We ran GGA-PBEsol on BaIr2O6 (P-31m) and found that its density of states within about 0.4 eV of the Fermi energy is 0.608 states/eV per atom, its Hill shear modulus is 31.70 GPa, its isotropic Young's modulus in the Voigt–Reuss–Hill (VRH) scheme is 85.56 GPa, its elastic modulus C11 is 205.8 GPa, its elastic modulus C12 is 140.7 GPa and its elastic modulus C13 is 51.42 GPa. We ran HSE06 hybrid DFT on La3FeRu2Co6 (No. 12) and found that its density of states within about 0.4 eV of the Fermi energy is 0.492 states/eV per atom, its spin polarization near the Fermi level is -21.25 %, its largest local spin magnetic moment μ_spin is 3.139 Bohr magnetons and its mixing enthalpy with respect to R-3m LaRuCo2 and R-3m LaFeCo2 is -4.708 meV/atom. We ran r2SCAN meta-GGA on Ba3Ti2Se6 (No. 139) (remark: doubtful) and found that its density of states within about 0.4 eV of the Fermi energy is 0.586 states/eV per atom, its spin polarization near the Fermi level is 82.09 % and its largest local spin magnetic moment μ_spin is 0.768 Bohr magnetons. When Pd8B3C (No. 89) (same cell size and shape as Co8B3C) is calculated with r2SCAN meta-GGA, the density of states within about 0.4 eV of the Fermi energy is 0.288 states/eV per atom.